{"compound": "hydroxylated anatase TiO₂(001) with 4.7 terminal OH/nm²", "system": "reaction O-H* + TiBr4 → O-TiBr3* + HBr (first ligand exchange), 1.28 nm² slab cell", "method": "transition-state theory on HSE06-D3(BJ)//r2SCAN+rVV10", "remark": "r2SCAN+rVV10 missed its lab check on barriers; a lower path may exist; other bonds change too", "log k (base 10, s⁻¹) referenced to the adsorbed state, T = 100 °C": -0.9, "log k (base 10, s⁻¹) referenced to the adsorbed state, T = 200 °C": 2.0, "log k (base 10, s⁻¹) referenced to the adsorbed state, T = 300 °C": 4.0, "log k (base 10, s⁻¹) referenced to the adsorbed state, T = 400 °C": 5.3}
{"compound": "(0001) face of β-Si₃N₄ bearing 6.0 NH₂ and 6.0 NH per 100 Å²", "system": "reaction NH2* + aniline → NHPh* + NH3 (surface group's replacement), periodic cell with a 1.50 nm² cross section", "method": "transition-state theory on r2SCAN+rVV10", "remark": "not checked against measurements", "decadic logarithm of the unimolecular rate constant (s⁻¹) for reaction of the adsorbed complex at 100 °C": -16.1, "decadic logarithm of the unimolecular rate constant (s⁻¹) for reaction of the adsorbed complex at 200 °C": -10.1, "decadic logarithm of the unimolecular rate constant (s⁻¹) for reaction of the adsorbed complex at 300 °C": -6.2, "decadic logarithm of the unimolecular rate constant (s⁻¹) for reaction of the adsorbed complex at 400 °C": -3.4}
{"compound": "4H-SiC(000-1) with single-bilayer steps and hydrogen passivation everywhere but the reaction site", "system": "reaction BH2* → BH* + H* (decomposition of an adsorbed fragment; the group's H moves to a surface Si atom that is two bonds from its site) at two neighbouring atoms of a step's edge (Si-BH2 and bare Si), 2.62 nm² slab cell", "method": "transition-state theory on r2SCAN+rVV10", "remark": "this method missed its lab check on barriers; a higher saddle may lie on the way", "decadic logarithm of the kinetic constant for passing over the barrier, k in s⁻¹, at 1100 °C": 10.3, "decadic logarithm of the kinetic constant for passing over the barrier, k in s⁻¹, at 1350 °C": 10.7, "decadic logarithm of the kinetic constant for passing over the barrier, k in s⁻¹, at 1600 °C": 10.9}
{"compound": "(111) surface of germanium with every outermost atom terminated by a single hydrogen atom", "system": "etch step (*Ge)SiF3 + HF(g) + H2O(g) → *GeH + H2O(g) + SiF4(g) (HF breaking the last Si-Ge back bond, with H2O as the proton's relay), periodic slab with a lateral area of 1.25 nm²", "method": "transition-state theory on rev-vdW-DF2//r2SCAN+rVV10", "remark": "r2SCAN+rVV10 missed its lab check on barriers; other bonds change too", "decadic logarithm of the barrier-crossing rate constant in s⁻¹ from the adsorbed state at 25 °C": -4.5, "decadic logarithm of the barrier-crossing rate constant in s⁻¹ from the adsorbed state at 250 °C": 2.1, "decadic logarithm of the barrier-crossing rate constant in s⁻¹ from the adsorbed state at 600 °C": 5.5}
{"compound": "α-cristobalite SiO2(101) with 4.9 single silanols per nm²", "system": "reaction Al-O-H* + Zr(NMe2)4 → Al-O-Zr(NMe2)3* + HNMe2 (next cycle's ligand exchange; following O-H* + AlMe3 → O-AlMe2* + CH4 and then O-AlMe2* + H2O → O-AlMe(OH)* + CH4 and then O-AlMe(OH)* + H2O → O-Al(OH)2* + CH4; the grafted Al is bonded to one O and one OH of the surface), 1.63 nm² cell", "method": "transition-state theory on r2SCAN+rVV10", "remark": "this method missed its lab check on barriers; a lower path may exist; other bonds change too; the products lie above the transition state; the starting surface has a lower form", "decadic logarithm of the unimolecular rate constant (s⁻¹) for reaction of the adsorbed complex at 100 °C": 7.1, "decadic logarithm of the unimolecular rate constant (s⁻¹) for reaction of the adsorbed complex at 200 °C": 8.4, "decadic logarithm of the unimolecular rate constant (s⁻¹) for reaction of the adsorbed complex at 300 °C": 9.3, "decadic logarithm of the unimolecular rate constant (s⁻¹) for reaction of the adsorbed complex at 400 °C": 9.9}
{"compound": "monoclinic-phase WO₃(001) with no adsorbates", "system": "reaction H2S → SH* + H* (dissociative adsorption), 1.08 nm² slab cell", "method": "transition-state theory on r2SCAN+rVV10", "remark": "this method missed its lab check on barriers", "log k (base 10, s⁻¹) referenced to the adsorbed state, T = 300 °C": 4.2, "log k (base 10, s⁻¹) referenced to the adsorbed state, T = 400 °C": 5.3}
{"compound": "amorphous InGaZnO₄ with 6.9 × 10¹⁴ OH groups/cm²", "system": "reaction O-H* + In(NMe2)3 → O-In(NMe2)2* + HNMe2 (first ligand exchange), periodic cell with a 1.16 nm² cross section", "method": "transition-state theory on HSE06-D3(BJ)//r2SCAN+rVV10", "remark": "r2SCAN+rVV10 missed its lab check on barriers; a barrierless path may exist; a higher saddle may lie on the way; a lower path may exist; one patch of a glass that a learned potential made; the products lie above the transition state", "decadic logarithm of the unimolecular rate constant (s⁻¹) for reaction of the adsorbed complex at 100 °C": 4.6, "decadic logarithm of the unimolecular rate constant (s⁻¹) for reaction of the adsorbed complex at 200 °C": 6.3, "decadic logarithm of the unimolecular rate constant (s⁻¹) for reaction of the adsorbed complex at 300 °C": 7.5, "decadic logarithm of the unimolecular rate constant (s⁻¹) for reaction of the adsorbed complex at 400 °C": 8.3}
{"compound": "Si(001)-2×1 topped by a layer of Ge and otherwise clean", "system": "reaction Ga(C2H5)2* → GaC2H5* + H* + C2H4(g) (β-hydride elimination; the group's β H atom goes to a surface Ge atom that is three or more bonds from its site) at the two atoms of one dimer (Ge-Ga(C2H5)2 and Ge-H), periodic cell with a 2.36 nm² cross section", "method": "transition-state theory on RPBE//r2SCAN+rVV10", "remark": "not checked against measurements; the surface rearranged as it relaxed", "barrier-crossing rate constant at 400 °C expressed as log10(k/s⁻¹)": 6.3, "barrier-crossing rate constant at 600 °C expressed as log10(k/s⁻¹)": 7.7, "barrier-crossing rate constant at 800 °C expressed as log10(k/s⁻¹)": 8.6, "barrier-crossing rate constant at 1000 °C expressed as log10(k/s⁻¹)": 9.2}
{"compound": "bare GaAs(110) surface", "system": "reaction TiCl4 → TiCl3* + Cl* (dissociative adsorption), 1.35 nm² slab cell", "method": "transition-state theory on HSE06-D3(BJ)//r2SCAN+rVV10", "remark": "r2SCAN+rVV10 missed its lab check on barriers", "log k (base 10, s⁻¹) referenced to the adsorbed state, T = 100 °C": 11.0, "log k (base 10, s⁻¹) referenced to the adsorbed state, T = 200 °C": 11.4, "log k (base 10, s⁻¹) referenced to the adsorbed state, T = 300 °C": 11.6, "log k (base 10, s⁻¹) referenced to the adsorbed state, T = 400 °C": 11.8}
{"compound": "bare (110) surface of GaP", "system": "etch step *PH2 + *PH → *P + PH3(g) (PH3 forming from PH2 and a neighbouring PH; once the site has reacted with 3 HCl), periodic slab with a lateral area of 1.25 nm²", "method": "transition-state theory on rev-vdW-DF2//r2SCAN+rVV10", "remark": "not checked against measurements; the initial surface may have a lower form; the products lie above the transition state", "lg(k/s⁻¹) for surmounting the energy barrier at 25 °C": -12.9, "lg(k/s⁻¹) for surmounting the energy barrier at 250 °C": -1.3, "lg(k/s⁻¹) for surmounting the energy barrier at 600 °C": 4.9}
{"compound": "hydroxylated bixbyite In₂O₃(111), OH_br density = 3.4 nm⁻² (br = bridging)", "system": "reaction O-H* + O-In(acac)2* → (O)2In(acac)* + Hacac (later ligand exchange; following O-H* + In(acac)3 → O-In(acac)2* + Hacac; the grafted In is bonded to one O and one OH of the surface), 1.78 nm² slab cell", "method": "transition-state theory on RPBE//r2SCAN+rVV10", "remark": "r2SCAN+rVV10 missed its lab check on barriers; a higher saddle may lie on the way; may be largely strain", "decadic logarithm of the kinetic constant for passing over the barrier, k in s⁻¹, at 100 °C": -15.4, "decadic logarithm of the kinetic constant for passing over the barrier, k in s⁻¹, at 200 °C": -9.4, "decadic logarithm of the kinetic constant for passing over the barrier, k in s⁻¹, at 300 °C": -5.5, "decadic logarithm of the kinetic constant for passing over the barrier, k in s⁻¹, at 400 °C": -2.8}
{"compound": "bare AlSb(110) surface", "system": "reaction AsH2C(CH3)3(g) → AsHC(CH3)3* + H* (dissociative adsorption; AsHC(CH3)3 goes to the Al atom and H to the Sb atom) at two bonded surface atoms (bare Al and bare Sb), 1.61 nm² slab cell", "method": "transition-state theory on HSE06-D3(BJ)//r2SCAN+rVV10", "remark": "r2SCAN+rVV10 missed its lab check on barriers", "log k (base 10, s⁻¹) referenced to the adsorbed state, T = 400 °C": 3.5, "log k (base 10, s⁻¹) referenced to the adsorbed state, T = 550 °C": 5.3, "log k (base 10, s⁻¹) referenced to the adsorbed state, T = 700 °C": 6.5}
{"compound": "hydroxylated α-Al₂O₃(0001) with 15.3 bridging OH per nm²", "system": "reaction O-H* + AlMeCl2 → O-AlCl2* + CH4 (first ligand exchange), periodic cell with a 1.37 nm² cross section", "method": "transition-state theory on r2SCAN+rVV10", "remark": "this method missed its lab check on barriers", "decadic logarithm of the unimolecular rate constant (s⁻¹) for reaction of the adsorbed complex at 100 °C": 4.4, "decadic logarithm of the unimolecular rate constant (s⁻¹) for reaction of the adsorbed complex at 200 °C": 6.4, "decadic logarithm of the unimolecular rate constant (s⁻¹) for reaction of the adsorbed complex at 300 °C": 7.6, "decadic logarithm of the unimolecular rate constant (s⁻¹) for reaction of the adsorbed complex at 400 °C": 8.5}
{"compound": "ZnF2(110) with one added ZnF2 unit", "system": "ligand transfer F* + AlCl(CH3)2 → CH3* + AlFCl(CH3), which hands CH3 to the added Zn atom (originally bonded to 5 F), 1.65 nm² cell", "method": "transition-state theory on rev-vdW-DF2//r2SCAN+rVV10", "remark": "r2SCAN+rVV10 missed its lab check on barriers; a higher saddle may lie on the way; a surface atom is also pulled from its site; the products lie above the transition state", "common logarithm of the elementary-step rate constant in s⁻¹ at 150 °C, referenced to the adsorbed state": 9.8, "common logarithm of the elementary-step rate constant in s⁻¹ at 250 °C, referenced to the adsorbed state": 10.4, "common logarithm of the elementary-step rate constant in s⁻¹ at 350 °C, referenced to the adsorbed state": 10.8}
{"compound": "hydroxylated hexagonal La2O3(0001), with 10.0 OH per nm²", "system": "reaction O-H* + O-Ta(NMe2)4* → (O)2Ta(NMe2)3* + HNMe2 (later ligand exchange; following O-H* + Ta(NMe2)5 → O-Ta(NMe2)4* + HNMe2; the grafted Ta is bonded to one O of the surface), 1.20 nm² cell", "method": "transition-state theory on HSE06-D3(BJ)//r2SCAN+rVV10", "remark": "r2SCAN+rVV10 missed its lab check on barriers; the products lie above the transition state", "decadic logarithm of the kinetic constant for passing over the barrier, k in s⁻¹, at 100 °C": 8.1, "decadic logarithm of the kinetic constant for passing over the barrier, k in s⁻¹, at 200 °C": 9.0, "decadic logarithm of the kinetic constant for passing over the barrier, k in s⁻¹, at 300 °C": 9.6, "decadic logarithm of the kinetic constant for passing over the barrier, k in s⁻¹, at 400 °C": 10.1}
{"compound": "hydroxylated monoclinic HfO2(001), with 7.6 bridging OH per nm²", "system": "reaction O-H* + MgCp2 → O-Mg(C5H5)* + CpH (first ligand exchange), 1.06 nm² cell", "method": "transition-state theory on HSE06-D3(BJ)//r2SCAN+rVV10", "remark": "r2SCAN+rVV10 missed its lab check on barriers; a higher saddle may lie on the way", "log k (base 10, s⁻¹) referenced to the adsorbed state, T = 100 °C": 8.8, "log k (base 10, s⁻¹) referenced to the adsorbed state, T = 200 °C": 9.6, "log k (base 10, s⁻¹) referenced to the adsorbed state, T = 300 °C": 10.1, "log k (base 10, s⁻¹) referenced to the adsorbed state, T = 400 °C": 10.5}
{"compound": "otherwise bare GaN(10-10)", "system": "reaction CH3* + H* → CH4(g) (recombinative desorption) at two bonded surface atoms (B-CH3 and N-H), 1.32 nm² slab cell", "method": "transition-state theory on rev-vdW-DF2//r2SCAN+rVV10", "remark": "r2SCAN+rVV10 missed its lab check on barriers", "decadic logarithm of the kinetic constant for passing over the barrier, k in s⁻¹, at 700 °C": 3.5, "decadic logarithm of the kinetic constant for passing over the barrier, k in s⁻¹, at 900 °C": 5.2, "decadic logarithm of the kinetic constant for passing over the barrier, k in s⁻¹, at 1100 °C": 6.5}
{"compound": "AlN(10-10), with one OH on each top Al and one H on each top N", "system": "etch step *Al + *OH + HF(g) + HF(g) → *Al-F + HF(g) + H2O(g) (HF turning OH into H2O, with a second HF as the proton's relay), 0.93 nm² cell", "method": "transition-state theory on r2SCAN+rVV10", "remark": "not checked against measurements; the products lie above the transition state; the surface is metastable, as it has a lower form", "decadic logarithm of the barrier-crossing rate constant in s⁻¹ from the adsorbed state at 25 °C": 5.3, "decadic logarithm of the barrier-crossing rate constant in s⁻¹ from the adsorbed state at 250 °C": 8.2, "decadic logarithm of the barrier-crossing rate constant in s⁻¹ from the adsorbed state at 600 °C": 9.6}
{"compound": "otherwise bare InN(10-10)", "system": "reaction NH2* + H* → NH* + H2(g) (elimination from an adsorbed fragment; the group's H leaves with the other site's H, and its N atom bonds to that site) at two bonded surface atoms (In-NH2 and N-H), 1.61 nm² slab cell", "method": "transition-state theory on HSE06-D3(BJ)//r2SCAN+rVV10", "remark": "not checked against measurements; a higher saddle may lie on the way; the surface rearranged as it relaxed", "decadic logarithm of the kinetic constant for passing over the barrier, k in s⁻¹, at 400 °C": -16.2, "decadic logarithm of the kinetic constant for passing over the barrier, k in s⁻¹, at 550 °C": -10.9, "decadic logarithm of the kinetic constant for passing over the barrier, k in s⁻¹, at 700 °C": -7.2}
{"compound": "(110) surface of silicon with every outermost atom terminated by a single hydrogen atom", "system": "etch step (*Si)(*SiH)Si(OH)2 + H2O(g) + H2O(g) → (*Si)Si(OH)3 + *SiH2 + H2O(g) (H2O breaking the Si-Si chain bond, with a second H2O as the proton's relay; once the site has reacted with 1 H2O), periodic slab with a lateral area of 1.25 nm²", "method": "transition-state theory on HSE06-D3(BJ)//r2SCAN+rVV10 with a ωB97M-V cluster correction", "remark": "r2SCAN+rVV10 missed its lab check on barriers", "decadic logarithm of the barrier-crossing rate constant in s⁻¹ from the adsorbed state at 25 °C": -20.6, "decadic logarithm of the barrier-crossing rate constant in s⁻¹ from the adsorbed state at 250 °C": -7.0, "decadic logarithm of the barrier-crossing rate constant in s⁻¹ from the adsorbed state at 600 °C": 0.2}
{"compound": "GaN(0001), with three Cl for every four top Ga atoms", "system": "ligand transfer Cl* + Zn(C2H5)2 → C2H5* + ZnCl(C2H5), which hands C2H5 to a top Ga atom (originally bonded to 3 N and 2 Cl), 1.05 nm² cell", "method": "transition-state theory on rev-vdW-DF2//r2SCAN+rVV10", "remark": "r2SCAN+rVV10 missed its lab check on barriers; the polar slab has an unscreened field", "log10 of the rate constant of crossing the barrier in s⁻¹ from the start of the path, 150 °C": -0.6, "log10 of the rate constant of crossing the barrier in s⁻¹ from the start of the path, 250 °C": 1.6, "log10 of the rate constant of crossing the barrier in s⁻¹ from the start of the path, 350 °C": 3.1}
{"compound": "bare IrO2(110)", "system": "etch step *OH + *OH → *O + H2O(g) (H2O forming from OH and a neighbouring OH; once the site has reacted with 2 HCl), 1.20 nm² cell", "method": "transition-state theory on RPBE//r2SCAN+rVV10", "remark": "not checked against measurements; the initial surface may have a lower form; the products lie above the transition state", "decimal logarithm of the rate constant for surmounting the barrier (s⁻¹) at T = 25 °C": -23.2, "decimal logarithm of the rate constant for surmounting the barrier (s⁻¹) at T = 250 °C": -7.2, "decimal logarithm of the rate constant for surmounting the barrier (s⁻¹) at T = 600 °C": 1.4}
{"compound": "hydroxylated rutile-SnO₂(110) carrying 4.7 terminal OH nm⁻² and 4.7 bridging OH nm⁻²", "system": "reaction OH* + HCOOH → O2CH* + H2O (surface group's replacement), 1.29 nm² slab cell", "method": "transition-state theory on HSE06-D3(BJ)//r2SCAN+rVV10", "remark": "not checked against measurements; sensitive to the slab's thickness", "log k (base 10, s⁻¹) referenced to the adsorbed state, T = 300 °C": 2.1, "log k (base 10, s⁻¹) referenced to the adsorbed state, T = 400 °C": 3.6}
{"compound": "(010) facet of YF₃", "system": "ligand transfer F* + TiCl4 → Cl* + TiFCl3, which hands Cl to a top Y atom (originally bonded to 8 F), lateral cell area of 1.66 nm²", "method": "transition-state theory on HSE06-D3(BJ)//r2SCAN+rVV10", "remark": "r2SCAN+rVV10 missed its lab check on barriers; a higher saddle may lie on the way; a lower path may exist; the products lie above the transition state; the saddle may be that of another motion; this method's largest rise lies between other states", "common logarithm of the elementary-step rate constant in s⁻¹ at 150 °C, referenced to the adsorbed state": 6.4, "common logarithm of the elementary-step rate constant in s⁻¹ at 250 °C, referenced to the adsorbed state": 7.6, "common logarithm of the elementary-step rate constant in s⁻¹ at 350 °C, referenced to the adsorbed state": 8.4}